Relaxed structures from a DFT study of CH3CH(CH3)OH adsorbed on Ru(0001) precovered with 2.9 tmm per nm²

They can include metastable forms and reference structures, such as a clean host or a free molecule. Learned potentials proposed many of the starting structures, and made any amorphous part.

A slab (C15H26ORu64), relaxed in rev-vdW-DF2 with the first 32 atoms held:
106
Lattice="10.8425 0 0 -5.4212 9.3898 0 0 0 27.5" pbc="T T F"
Ru 0 1.565 6
Ru 2.711 1.565 6
Ru 5.421 1.565 6
Ru 8.132 1.565 6
Ru -1.355 3.912 6
Ru 1.355 3.912 6
Ru 4.066 3.912 6
Ru 6.777 3.912 6
Ru -2.711 6.26 6
Ru 0 6.26 6
Ru 2.711 6.26 6
Ru 5.421 6.26 6
Ru -4.066 8.607 6
Ru -1.355 8.607 6
Ru 1.355 8.607 6
Ru 4.066 8.607 6
Ru 1.355 0.783 8.138
Ru 4.066 0.783 8.138
Ru 6.777 0.783 8.138
Ru 9.487 0.783 8.138
Ru 0 3.13 8.138
Ru 2.711 3.13 8.138
Ru 5.421 3.13 8.138
Ru 8.132 3.13 8.138
Ru -1.355 5.477 8.138
Ru 1.355 5.477 8.138
Ru 4.066 5.477 8.138
Ru 6.777 5.477 8.138
Ru -2.711 7.825 8.138
Ru 0 7.825 8.138
Ru 2.711 7.825 8.138
Ru 5.421 7.825 8.138
Ru 0.001 1.569 10.26
Ru 2.718 1.567 10.257
Ru 5.421 1.569 10.258
Ru 8.139 1.569 10.259
Ru -1.351 3.893 10.253
Ru 1.357 3.906 10.276
Ru 4.072 3.905 10.261
Ru 6.788 3.905 10.277
Ru -2.715 6.269 10.255
Ru 0.015 6.269 10.255
Ru 2.72 6.264 10.282
Ru 5.421 6.264 10.28
Ru -4.062 8.604 10.278
Ru -1.351 8.609 10.274
Ru 1.364 8.603 10.279
Ru 4.07 8.611 10.258
Ru 1.351 0.796 12.301
Ru 6.789 0.796 12.299
Ru 1.385 5.462 12.314
Ru 4.069 5.469 12.305
Ru 6.749 5.464 12.311
Ru -1.351 5.554 12.324
Ru -2.727 7.831 12.308
Ru 0.022 7.838 12.305
Ru 4.067 0.741 12.357
Ru 9.49 0.805 12.374
Ru 2.703 3.118 12.361
Ru 5.437 3.121 12.365
Ru 0.013 3.19 12.361
Ru 8.13 3.189 12.368
Ru 2.707 7.824 12.381
Ru 5.428 7.82 12.373
C -0.065 4.103 14.364
C 8.242 4.063 14.387
C -1.343 4.824 14.413
C -1.363 6.259 14.44
C 9.501 0.587 14.53
C 4.082 0.738 14.523
C 4.076 2.184 14.502
C 2.817 2.903 14.509
C 5.321 2.925 14.514
C 5.327 7.787 14.545
C 4.073 8.52 14.526
C 2.806 7.81 14.555
H 0.792 4.742 14.658
H 7.376 4.675 14.699
H -2.287 6.754 14.768
H -0.447 6.776 14.758
H 3.178 0.272 14.932
H 5.006 0.279 14.899
H -0.423 1.043 14.917
H 1.971 2.318 14.89
H 6.183 2.363 14.894
H -0.034 3.164 14.94
H 2.867 3.91 14.946
H 2.854 6.785 14.942
H 5.259 6.759 14.923
H -4.653 8.329 14.948
H 8.595 1.041 14.951
H 8.258 3.127 14.968
H 5.252 3.931 14.952
H 1.966 8.379 14.973
H 0.387 0.223 16.798
O 1.328 0.471 16.847
H 3.285 2.214 17.276
H 0.898 3.128 17.271
H 3.625 0.641 18.043
H -0.413 2.181 18.026
C 1.538 1.215 18.065
C 3.017 1.554 18.114
C 0.651 2.454 18.105
H 1.29 0.562 18.926
H 0.788 3.001 19.05
H 3.262 2.066 19.055

A slab (C15H26ORu64), relaxed in rev-vdW-DF2 with the first 32 atoms held:
106
Lattice="10.8425 0 0 -5.4212 9.3898 0 0 0 27.5" pbc="T T F"
Ru 0 1.565 6
Ru 2.711 1.565 6
Ru 5.421 1.565 6
Ru 8.132 1.565 6
Ru -1.355 3.912 6
Ru 1.355 3.912 6
Ru 4.066 3.912 6
Ru 6.777 3.912 6
Ru -2.711 6.26 6
Ru 0 6.26 6
Ru 2.711 6.26 6
Ru 5.421 6.26 6
Ru -4.066 8.607 6
Ru -1.355 8.607 6
Ru 1.355 8.607 6
Ru 4.066 8.607 6
Ru 1.355 0.783 8.138
Ru 4.066 0.783 8.138
Ru 6.777 0.783 8.138
Ru 9.487 0.783 8.138
Ru 0 3.13 8.138
Ru 2.711 3.13 8.138
Ru 5.421 3.13 8.138
Ru 8.132 3.13 8.138
Ru -1.355 5.477 8.138
Ru 1.355 5.477 8.138
Ru 4.066 5.477 8.138
Ru 6.777 5.477 8.138
Ru -2.711 7.825 8.138
Ru 0 7.825 8.138
Ru 2.711 7.825 8.138
Ru 5.421 7.825 8.138
Ru 0.002 1.567 10.256
Ru 2.718 1.568 10.258
Ru 5.423 1.569 10.259
Ru 8.14 1.57 10.263
Ru -1.351 3.891 10.252
Ru 1.359 3.906 10.278
Ru 4.073 3.905 10.263
Ru 6.79 3.905 10.278
Ru -2.718 6.269 10.25
Ru 0.015 6.269 10.256
Ru 2.718 6.264 10.284
Ru 5.419 6.264 10.277
Ru -4.062 8.604 10.278
Ru -1.35 8.609 10.274
Ru 1.364 8.603 10.278
Ru 4.071 8.612 10.258
Ru 1.351 0.797 12.298
Ru 6.792 0.795 12.302
Ru 1.376 5.453 12.324
Ru 4.071 5.47 12.306
Ru 6.744 5.469 12.306
Ru -1.358 5.554 12.314
Ru -2.725 7.827 12.308
Ru 0.024 7.838 12.308
Ru 4.069 0.744 12.354
Ru 9.489 0.805 12.378
Ru 2.709 3.117 12.366
Ru 5.443 3.123 12.366
Ru 0.019 3.186 12.356
Ru 8.138 3.191 12.375
Ru 2.714 7.818 12.376
Ru 5.437 7.829 12.376
C -0.001 4.201 14.314
C 8.312 4.022 14.413
C -1.317 4.852 14.402
C -1.403 6.285 14.422
C 9.443 0.586 14.534
C 4.11 0.746 14.52
C 4.093 2.192 14.51
C 2.831 2.904 14.518
C 5.335 2.938 14.517
C 2.874 7.74 14.539
C 4.097 8.522 14.523
H 0.829 4.899 14.567
C 5.39 7.863 14.551
H 7.426 4.583 14.757
H -2.353 6.73 14.752
H -0.522 6.85 14.752
H 3.212 0.259 14.921
H 5.039 0.279 14.868
H 8.496 0.978 14.929
H 1.984 2.313 14.888
H 6.204 2.383 14.894
H 0.118 3.287 14.919
H 5.263 3.946 14.949
H 3 6.705 14.884
H -4.63 8.471 14.948
H -0.527 1.088 14.973
H 8.404 3.082 14.979
H 2.869 3.906 14.966
H 5.388 6.842 14.954
H 2.001 8.224 14.99
H 1.728 6.019 16.728
O 0.154 8.151 16.845
H -0.048 9.077 17.067
H 0.104 5.605 17.34
H 2.813 8.234 17.417
C 1.056 6.091 17.597
C 0.832 7.547 17.967
C 2.131 8.28 18.28
H 1.514 5.546 18.434
H 1.941 9.339 18.514
H 0.165 7.592 18.851
H 2.634 7.829 19.149

A slab (C15H26ORu64), relaxed in rev-vdW-DF2 with the first 32 atoms held:
106
Lattice="10.8425 0 0 -5.4212 9.3898 0 0 0 27.5" pbc="T T F"
Ru 0 1.565 6
Ru 2.711 1.565 6
Ru 5.421 1.565 6
Ru 8.132 1.565 6
Ru -1.355 3.912 6
Ru 1.355 3.912 6
Ru 4.066 3.912 6
Ru 6.777 3.912 6
Ru -2.711 6.26 6
Ru 0 6.26 6
Ru 2.711 6.26 6
Ru 5.421 6.26 6
Ru -4.066 8.607 6
Ru -1.355 8.607 6
Ru 1.355 8.607 6
Ru 4.066 8.607 6
Ru 1.355 0.783 8.138
Ru 4.066 0.783 8.138
Ru 6.777 0.783 8.138
Ru 9.487 0.783 8.138
Ru 0 3.13 8.138
Ru 2.711 3.13 8.138
Ru 5.421 3.13 8.138
Ru 8.132 3.13 8.138
Ru -1.355 5.477 8.138
Ru 1.355 5.477 8.138
Ru 4.066 5.477 8.138
Ru 6.777 5.477 8.138
Ru -2.711 7.825 8.138
Ru 0 7.825 8.138
Ru 2.711 7.825 8.138
Ru 5.421 7.825 8.138
Ru -0.001 1.572 10.262
Ru 2.716 1.567 10.257
Ru 5.42 1.57 10.259
Ru 8.139 1.566 10.255
Ru -1.35 3.893 10.253
Ru 1.354 3.907 10.277
Ru 4.072 3.906 10.261
Ru 6.785 3.906 10.278
Ru -2.716 6.269 10.257
Ru 0.017 6.269 10.25
Ru 2.723 6.264 10.278
Ru 5.424 6.263 10.284
Ru -4.063 8.603 10.278
Ru -1.351 8.609 10.273
Ru 1.363 8.606 10.277
Ru 4.072 8.612 10.258
Ru 1.346 0.797 12.3
Ru 6.786 0.797 12.298
Ru 1.391 5.473 12.305
Ru 4.066 5.469 12.308
Ru 6.757 5.451 12.326
Ru -1.344 5.556 12.321
Ru -2.729 7.834 12.308
Ru 0.022 7.836 12.304
Ru 4.06 0.74 12.357
Ru 9.488 0.807 12.377
Ru 2.695 3.122 12.36
Ru 5.427 3.115 12.369
Ru 0.001 3.191 12.372
Ru 8.12 3.187 12.358
Ru 2.705 7.829 12.373
Ru 5.428 7.823 12.376
C 8.139 4.177 14.326
C -0.17 4.028 14.406
C -1.394 4.842 14.407
C -1.321 6.275 14.433
C 9.501 0.596 14.535
C 4.021 0.733 14.523
C 4.039 2.179 14.506
C 2.799 2.928 14.509
C 5.298 2.896 14.518
C 2.784 7.832 14.543
C 5.309 7.796 14.549
C 4.057 8.531 14.525
H 7.302 4.86 14.595
H 0.714 4.601 14.737
H -2.22 6.825 14.743
H -0.381 6.735 14.768
H 3.096 0.277 14.901
H 4.923 0.252 14.922
H -0.418 1.025 14.945
H 6.146 2.302 14.885
H 1.929 2.377 14.887
H 8.04 3.256 14.923
H 2.883 3.934 14.939
H 2.816 6.797 14.902
H 5.249 6.758 14.899
H 8.603 1.065 14.959
H -0.242 3.09 14.978
H 5.249 3.889 14.983
H -4.683 8.341 14.978
H 1.944 8.403 14.959
H 1.9 5.46 16.491
H 4.092 6.47 16.682
O 3.93 5.553 16.966
H 2.741 3.301 17.425
C 2.556 5.455 17.388
H 2.3 7.585 17.737
C 2.41 4.114 18.085
C 2.169 6.632 18.273
H 1.36 3.936 18.359
H 1.113 6.561 18.575
H 3.023 4.092 18.999
H 2.793 6.651 19.179

A slab (C15H26ORu64), relaxed in rev-vdW-DF2 with the first 32 atoms held:
106
Lattice="10.8425 0 0 -5.4212 9.3898 0 0 0 27.5" pbc="T T F"
Ru 0 1.565 6
Ru 2.711 1.565 6
Ru 5.421 1.565 6
Ru 8.132 1.565 6
Ru -1.355 3.912 6
Ru 1.355 3.912 6
Ru 4.066 3.912 6
Ru 6.777 3.912 6
Ru -2.711 6.26 6
Ru 0 6.26 6
Ru 2.711 6.26 6
Ru 5.421 6.26 6
Ru -4.066 8.607 6
Ru -1.355 8.607 6
Ru 1.355 8.607 6
Ru 4.066 8.607 6
Ru 1.355 0.783 8.138
Ru 4.066 0.783 8.138
Ru 6.777 0.783 8.138
Ru 9.487 0.783 8.138
Ru 0 3.13 8.138
Ru 2.711 3.13 8.138
Ru 5.421 3.13 8.138
Ru 8.132 3.13 8.138
Ru -1.355 5.477 8.138
Ru 1.355 5.477 8.138
Ru 4.066 5.477 8.138
Ru 6.777 5.477 8.138
Ru -2.711 7.825 8.138
Ru 0 7.825 8.138
Ru 2.711 7.825 8.138
Ru 5.421 7.825 8.138
Ru 0 1.572 10.262
Ru 2.716 1.567 10.258
Ru 5.419 1.569 10.258
Ru 8.14 1.567 10.255
Ru -1.349 3.893 10.252
Ru 1.354 3.907 10.279
Ru 4.071 3.907 10.261
Ru 6.785 3.906 10.276
Ru -2.716 6.269 10.257
Ru 0.017 6.27 10.25
Ru 2.723 6.265 10.279
Ru 5.423 6.264 10.284
Ru -4.063 8.602 10.278
Ru -1.351 8.609 10.274
Ru 1.364 8.605 10.278
Ru 4.071 8.611 10.258
Ru 1.344 0.799 12.3
Ru 6.784 0.794 12.298
Ru 1.39 5.473 12.307
Ru 4.07 5.472 12.309
Ru 6.755 5.452 12.325
Ru -1.344 5.555 12.318
Ru -2.729 7.832 12.308
Ru 0.023 7.837 12.304
Ru 4.055 0.739 12.358
Ru 9.484 0.809 12.376
Ru 2.699 3.126 12.365
Ru 5.432 3.108 12.358
Ru 0.005 3.191 12.374
Ru 8.124 3.191 12.356
Ru 2.708 7.823 12.381
Ru 5.427 7.826 12.377
C 8.146 4.181 14.323
C -0.16 4.05 14.405
C -1.391 4.855 14.405
C -1.327 6.289 14.425
C 9.468 0.613 14.531
C 3.983 0.733 14.527
C 4.051 2.178 14.508
C 5.339 2.842 14.498
C 2.837 2.969 14.521
C 5.318 7.834 14.547
C 4.054 8.547 14.524
H 7.305 4.864 14.584
C 2.801 7.815 14.554
H 0.719 4.629 14.739
H -2.229 6.837 14.73
H 6.17 2.215 14.849
H -0.39 6.756 14.76
H 4.867 0.221 14.928
H 3.04 0.309 14.898
H -0.464 1.061 14.948
H 8.557 1.063 14.947
H 1.954 2.456 14.922
H 8.05 3.261 14.924
H 5.347 3.847 14.936
H 2.949 3.989 14.915
H -0.227 3.11 14.974
H 2.872 6.796 14.952
H 5.264 6.818 14.954
H -4.684 8.409 14.957
H 1.95 8.371 14.968
H 7.061 6.445 16.654
H 4.169 4.446 16.838
O 4.757 5.222 16.869
H 6.48 4.061 17.041
C 5.942 4.851 17.603
C 6.816 6.092 17.665
H -3.086 5.874 18.191
H 6.291 6.901 18.195
H 4.932 3.43 18.902
C 5.58 4.317 18.982
H 6.484 4.021 19.535
H 5.048 5.086 19.562
